DFT results

- normally bonded Si-Si pair close to the interface in SiO₂-on-Si(001) model 3, 1.6 Å into the Si from interface 1: TASK (remark: one site in one model; one charge is only metastable; the same calculation in HSE06 missed its lab check) transition level above valence band of Si (+2/+1) -0.56 eV, transition level above valence band of Si (+2/0) -1.08 eV, transition level above valence band of Si (+1/0) -1.60 eV
- dangling bond of Si3≡Si• type near the Si(001)/HfSiO₄ interface, 0.6 Å into the Si from interface 2, the lower (001) face of Si against HfSiO4: DFT-r2SCAN (remark: one site in one model; the same calculation in HSE06 failed its lab check) transition level above valence band of Si (0/-1) 0.60 eV
- an N vacancy near the interface of Si4O5N2 on Si(001), 1.7 Å into the amorphous Si4O5N2 from interface 1, at a site bonded to 3 Si: DFT-HSE06 (remark: one site in one model; not converged with the cell's size; this method missed its lab check) transition level above valence band of Si (+1/-1) 0.77 eV, transition level below conduction band of Si (+1/-1) 0.36 eV, transition level above valence band of amorphous Si4O5N2 (+1/-1) 3.21 eV, transition level below conduction band of amorphous Si4O5N2 (+1/-1) 2.79 eV
- twofold-coordinated N with a dangling bond (bonded to two Si) near the Si₃N₄/Si(001) interface, 0.7 Å into the Si from interface 1: DFT-HSE06 (remark: one site in one model; this method failed its lab check) transition level above valence band of Si (+1/-1) 0.03 eV